First-principles data

At the r²SCAN+U level, triclinic TlV<sub>4</sub>O<sub>10</sub> (P-1) shows a net moment of 0.07 μB/atom. According to r²SCAN, cubic Sr<sub>4</sub>Zn<sub>6</sub>F<sub>19</sub> (I23) (300 K) has a frequency below which heat is carried in 100 nm grains (50%) of 47 cm-1 and a frequency below which heat is carried in 100 nm grains (90%) of 129 cm-1. At the r²SCAN + spin-orbit coupling level, tetragonal Hf<sub>2</sub>FeCoIr<sub>2</sub>Al<sub>2</sub> (P-4m2) shows an orbital moments (spins along c, Co) of 0.038 μB and an orbital moments (spins along a, Co) of 0.037 μB. According to r²SCAN + spin-orbit coupling, tetragonal Fe<sub>4</sub>Ni<sub>2</sub>GeSi (P-4m2) has an orbital moments (spins along c, Si) of -0.003 μB and an orbital moments (spins along a, Si) of -0.003 μB. At the r²SCAN level, triclinic Ca<sub>4</sub>TaN<sub>4</sub> (P-1) shows a calculated least direct gap of 0.59 eV and a calculated band gap with spin-orbit coupling of 0.58 eV. According to r²SCAN+rVV10, monoclinic Rb<sub>2</sub>HgTcCl<sub>6</sub> (C2/m) has a quadrupole coupling size (Hg) of 71.5 MHz and a highest NQR line (Hg) of 39.5 MHz. At the r²SCAN + spin-orbit coupling level, orthorhombic MnRh<sub>4</sub>Al<sub>3</sub> (Pmmm) shows an orbital moments (spins along a, Mn) of 0.018 μB and an orbital moments (spins along c, Mn) of 0.017 μB. At the r²SCAN+rVV10 shifted to the HSE06 gap level, trigonal LiNpSnCl<sub>6</sub> (P-31c) shows a refractive index at long wavelengths of 1.89, an electronic permittivity of 3.56, a refractive index at 589 nm of 1.94, a birefringence at long wavelengths of 0.043, a birefringence at 589 nm of 0.052 and a Abbe number of 25. According to r²SCAN+U+rVV10 shifted to the HSE06 gap, orthorhombic Tl<sub>2</sub>CrCl<sub>3</sub>F (Cmmm) has a refractive index at long wavelengths of 2.06, an electronic permittivity of 4.26, a refractive index at 589 nm of 2.14, a birefringence at long wavelengths of 0.065, a birefringence at 589 nm of 0.085 and an onset of direct absorption at 1 per μm of 2.98 eV. According to r²SCAN, the amorphous AlO<sub>0.33</sub>N<sub>0.78</sub>/InGaP<sub>2</sub> heterojunction (remark: a learned potential made the glass; this method failed its lab check) has an insulator density of 3.034 g/cm³ and an insulator's optical permittivity of 3.930. According to r²SCAN, tetragonal Zr<sub>2</sub>IrGe<sub>2</sub> (P4/mbm) has a quadrupole coupling size (Ir) of 274 MHz, a highest NQR line (Ir) of 137 MHz and a field gradient's asymmetry (Ge) of 0.09. At the r²SCAN+rVV10 shifted to the HSE06 gap level, triclinic LiSc<sub>2</sub>I<sub>6</sub> (P-1) shows a refractive index at 589 nm of 1.52. At the r²SCAN level, orthorhombic LuCuO<sub>3</sub> (Pnma) shows an electron polaron mass of 1.6 m_e. At the r²SCAN level, the 197Au Mössbauer spectrum of Tm3AuO6 (P-1) shows a quadrupole splitting (Au) of 1.33 mm/s, a field gradient Vzz (Au) of 11.9 ×10²¹ V/m² and a field gradient's asymmetry (Au) of 0.60. At the HSE level, F at the Se position (F<sub>Se</sub>) in monoclinic Cu<sub>2</sub>InGaTe<sub>2</sub>Se<sub>2</sub> (C2) shows a transition level above valence band (+1/-1) of 0.73 eV and a transition level below conduction band (+1/-1) of 0.24 eV. At the r²SCAN level, Mn2ZnGa (Pmmn) shows a states at the Fermi level per eV per atom of its element (Mn 3d) of 0.72, a states at the Fermi level per eV per atom of its element (Zn 3d) of 0.016, a states at the Fermi level per eV per atom of its element (Ga 4s) of 0.022 and a states at the Fermi level per eV per atom of its element (Ga 4p) of 0.24.